## coincidence interface of tetragonal MoSi2(110) with N-terminated WC-type TaN(0001), 4:9 lattice match, 0.1° rotation, strains of 2.8% and 2.5% in TaN
r2SCAN+rVV10 results
remark: the same calculation in r2SCAN missed its lab check; an idealized interface; the parted face is only metastable
ideal work of separation, with no transfer of interfacial atoms between the faces: 4.00 J m⁻²

## α-quartz silica in P3<sub>2</sub>21, copper dopant on a silicon site, charge 0, spin 3/2, about C2 symmetry, nucleus: Cu with 4 O at 1.78 to 1.79 Å, part of the defect and with the most spin
r2SCAN on HSE06 geometries results
remark: not checked against measurements
⁶³Cu quadrupole coupling constant C<sub>Q</sub>: 5.39 MHz

## Ru at the Σ3 (111) symmetric tilt boundary about [1-10] in bcc Mo, solute coverage 1.45 atoms/nm²
RPBE results
remark: the same calculation in r2SCAN missed its lab check
solute segregation energy from its most stable site in bulk Mo to the most favourable segregation site (negative for exothermic segregation): -1.08 eV

## single gas-phase pair of neutral Co and I atoms, lowest-energy electronic state found
scalar-relativistic r2SCAN results
highest occupied molecular orbital (HOMO) energy at r = 0.7 Å: -6.20 eV
highest occupied molecular orbital (HOMO) energy at r = 0.8 Å: -5.66 eV
highest occupied molecular orbital (HOMO) energy at r = 0.9 Å: -6.01 eV
highest occupied molecular orbital (HOMO) energy at r = 1 Å: -6.30 eV
highest occupied molecular orbital (HOMO) energy at r = 1.1 Å: -5.69 eV
highest occupied molecular orbital (HOMO) energy at r = 1.2 Å: -5.17 eV

## amorphous InGaZnO4 with 6.9 OH per nm², F atom (bonded to B; one of 2 alike) of intact adsorbed BF3, coverage 0.86 per nm²
PBEsol ΔSCF on r2SCAN+rVV10 geometries results
remark: its lab check passed, but had no case like this; one small patch, and a learned potential made the glass; the surface is metastable, as it has a lower form; partly dissociated, with a bond stretched by over 18%; a bond of the surface opens
BE(F 1s) relative to E<sub>vac</sub> of the surface prior to adsorption (single-line experimental calibration): 690.76 eV

## H2S adsorbed on amorphous Si2N2O with 1.7 NH2, 3.4 OH and 3.4 NH per nm², coverage 0.85 per nm², intact
r2SCAN+rVV10 results
remark: one small patch, and a learned potential made the glass; the surface is metastable, as it has a lower form
adsorption-induced deformation energy of the surface: 0.04 eV
ΔE<sub>def</sub> of the adsorbate: 0.01 eV
interaction energy between the deformed adsorbate and the deformed surface: -0.46 eV
E<sub>ads</sub>,nl (nonlocal dispersion part of the adsorption energy): -0.14 eV
change in zero-point energy upon adsorption: 0.07 eV
maximum harmonic frequency of the adsorbate: 2628 cm-1

## vacancy-containing SrTiO<sub>3</sub> perovskite (1 Ti-site and 2 O-site vacancies in 4 formula units), fully optimized lattice, most stable atomic arrangement found
r2SCAN+rVV10 results
remark: not checked against measurements
energy relative to 0.75 perovskite SrTiO3 + 0.25 rock-salt SrO: 653.8 meV per formula unit

## reaction CHF<sub>2</sub>Cl(g) + e⁻ → CF<sub>2</sub>Cl⁺(g) + H(g) + 2e⁻
r2SCAN-D4//ωB97X-D3(BJ) results
thermodynamic threshold energy at 0 K: 12.62 eV